Simulation summary

crystal, method, oxygen surface coverage [ML]
oxygen adsorbed on W(110) after dosing 1 L O2 at 350 K, kinetic Monte Carlo on r2SCAN (VASP), 0.031
oxygen adsorbed on Rh(111) after dosing 10 L O2 at 450 K, kinetic Monte Carlo on PET-MAD (a learned potential), 0.64
oxygen adsorbed on Nb(110) after dosing 300 L O2 at 600 K, kinetic Monte Carlo on r2SCAN (VASP), 0.99
O adsorbed on monolayer Pt on Ru(0001) after exposure to 1000 L of O2 at 250 K, kinetic Monte Carlo on BEEF-vdW (VASP), 0.00
oxygen adsorbed on Re(0001) after dosing 300 L O2 at 600 K, kinetic Monte Carlo on PET-MAD (a learned potential), 0.85
"oxygen on Ir(111), after 10 L of O2 at 450 K", kinetic Monte Carlo on PET-MAD (a learned potential), 0.64
oxygen adsorbed on Co(0001) after dosing 10 L O2 at 300 K, kinetic Monte Carlo on r2SCAN (VASP), 0.24
"oxygen on Ru(0001), after 3 L of O2 at 350 K", kinetic Monte Carlo on PET-MAD (a learned potential), 0.52
O adsorbed on monolayer Pd on Au(111) after exposure to 1 L of O2 at 600 K, kinetic Monte Carlo on PET-MAD (a learned potential), 0.26